[MACE-MPA-0 (machine-learned potential)] In3PAs2 (C2221, no. 20): formation energy from the elements = -0.25 eV atom⁻¹
[SevenNet-0 (machine-learned potential)] Ir2Cu (I4/mcm) (remark: without LO-TO splitting): highest-frequency Γ mode without LO–TO splitting = 347 cm^-1
[PBE] KAlMo2O8 (P-3m1), -1.2% biaxial strain in the (0001) plane (remark: doubtful): CBM effective mass = 3.52 m₀
[PBE+D3(BJ)] indium monosulfide (R3m, no. 160), cell parameters taken from InSe: mean NN distance = 2.579 Å, mean distance between the sulfur site and the 3 closest atoms = 2.579 Å
[GW (G0W0@LDA)] tungsten disulphide (P63/mmc, no. 194), biaxially strained by +2.4% in the (0001) plane: computed band gap = 1.23 eV [measured: unstrained WS2 (P63/mmc): band gap 1.3 eV (approximate)]
[CHGNet 0.3.0 (machine-learned potential)] TeMoO6 (P4/mbm, no. 127), under an applied pressure of 5 GPa: mean atomic volume = 13.1 Å³/atom
[PET-OMat-S (machine-learned potential)] Y2Au2MgSn (P3m1, no. 156): mean atomic volume = 23.9 Å³/atom
[PBE] NiPd (P-6m2, no. 187): mean atomic volume = 13.4 Å³/atom
[MACE-MPA-0+D3(BJ) (machine-learned potential)] double perovskite La2CrFeO6 (R-3), -3% uniaxial strain along [1-100]: strain energy Es = 0.950 meV atom⁻¹, uniaxial normal stress (compression negative) = -2.222 GPa
[PBE] KSrBr3 (P4/mbm, no. 127): mean atomic volume = 40.0 Å³/atom
[PET-MAD-S 1.6+D3(BJ) (machine-learned potential)] half-Heusler HfPtGe: modulus of rigidity (Hill average) = 55.82 GPa, VRH Young's modulus = 150.3 GPa, C11 = 212.3 GPa, C12 = 138.1 GPa, C44 = 73.38 GPa, νH = 0.346
[vdW-DF-C09] VWMoS6, 2D sheet: formation energy from the elements = -1.05 eV atom⁻¹
[HSE06@PBE] cubic perovskite silver niobium oxide: computed band gap = 3.36 eV [measured: AgNbO3 (phase not stated): band gap 2.9 eV]
[LAK] TiNi15Al4 (P4/mmm, no. 123), biaxially strained by +1.5% in the (110) plane: mean atomic volume = 11.7 Å³/atom
[r²SCAN] SrV2Sb2O7 (R32, no. 155): max. atomic spin moment ms = 1.740 μB
[PBEsol] ordered HfW0.5Mo1.5N3 (P3m1, no. 156), uniaxial strain ε = +0.8% along [0001]: average DOS within approximately ±0.4 eV of the Fermi level = 0.389 states/eV per atom, strain energy Es = 1.301 meV atom⁻¹, uniaxial normal stress (compression negative) = 5.063 GPa
[LDA] MgGeZnO3 (P3m1, no. 156), cell parameters taken from MgCdZnO3: CBM effective mass = 0.47 m₀
[GFN1-xTB (tight binding)] ordered In0.5Ga0.5P0.5As0.5 (P3m1, no. 156): mean atomic volume = 24.4 Å³/atom
[PBEsol] Mo5RuAl2 (P-4m2), -0.8% biaxial strain in the (110) plane: mean atomic volume = 14.6 Å³/atom
[rev-vdW-DF2] Tl2GeCl3I3 (R3m, no. 160), biaxially strained by +1.5% in the (0001) plane: computed band gap = 0.00 eV
[PET-OMat-S+D3(BJ) (machine-learned potential)] rhombohedral bismuth iodide: formation energy from the elements = -0.79 eV atom⁻¹ [measured: formation enthalpy -150.6 kJ/mol (298 K)]
[r²SCAN] IrCu2Al3 (Cmmm, no. 65), biaxially strained by +1.2% in the (001) plane: average DOS within approximately ±0.2 eV of the Fermi level = 0.240 states/eV per atom, strain energy Es = 2.244 meV atom⁻¹, average in-plane stress (tensile positive) = 2.357 GPa
[r²SCAN] TaWS2Se2, sheet: average DOS within approximately ±0.2 eV of the Fermi level = 0.430 states/eV per atom
[MACE-MPA-0 (machine-learned potential)] FeCoNi6 (P4/mmm, no. 123): formation energy from the elements = -0.03 eV atom⁻¹